PbSi<sub>5</sub>C<sub>5</sub>Sn (P3, trigonal) / PBE / density 5.359 g/cm³ / mean distance to the nearest neighbour 2.002 Å / lattice constant a 5.814 Å / lattice constant c 5.572 Å / mean distance from the Pb site to its 4 nearest neighbours 2.493 Å
YI<sub>3</sub>, 2D sheet / PET-MAD-S 1.6 (machine-learned potential) / lowest optical phonon at the zone centre (negative if imaginary) 31.11 cm⁻¹
Hf<sub>3</sub>ZrO<sub>8</sub> (C2/c, monoclinic) / PBEsol / volume 10.9 Å³ per atom
RuAl (Pm-3m, cubic), on the lattice of RuSi / PBE / density of states within about 0.2 eV of the Fermi level 0.738 states/eV per atom / mean Fermi velocity 5.900 10⁵ m/s
HfVSiO<sub>6</sub> (P3m1, trigonal), at 10 GPa / PBEsol / density of states within about 0.2 eV of the Fermi level 0.535 states/eV per atom / spin polarisation near the Fermi level 100 % / largest spin moment on one atom 1.207 μB
WPtSe2Te2 (P2/m) / rev-vdW-DF2 / volume 24.2 Å³ per atom
W<sub>3</sub>GeSi<sub>5</sub> (Cm, monoclinic), +2.4% biaxial strain in the (001) plane / PET-OMAD-S (machine-learned potential) / energy relative to the unstrained cell 21.30 meV/atom / mean in-plane stress, positive in tension 10.11 GPa
Ti<sub>3</sub>Ta<sub>3</sub>Al<sub>2</sub>C<sub>4</sub> (P-3m1, trigonal) / r2SCAN / density 8.427 g/cm³ / mean distance to the nearest neighbour 2.260 Å / lattice constant a 3.095 Å / lattice constant c 18.73 Å / mean distance from the Ta site to its first shell of neighbours 2.190 Å